Crystal & Space group & System & Method & Remark & Result & measured \\
\hline
arsenopyrite FeAsS & - & (010) facet, 14.0 Å slab & DFT-PBE & doubtful: the gap is so narrow that the bands may be crossed or inverted & theoretical energy band gap 0.0 eV & bulk FeAsS (P21/c): band gap = 0.78 eV \\
WSTe & #160 & - & LDA (VWN) & - & theoretical energy band gap 0.5 eV & - \\
LiSi2N3 & #36 & (110) facet, 4.6 Å slab & PBE+D3 & - & conduction band minimum below the vacuum level 1.9 eV & - \\
TiO2(B) & #12 & (100) facet, 17.5 Å slab & Buckingham (force field) & doubtful: a label or description may not fit the structure that was computed & surface energy per unit area 1.8 J m-2 & TiO2 (rutile, P42/mnm): mean surface energy = 2.2 J/m² (anhydrous surface) \\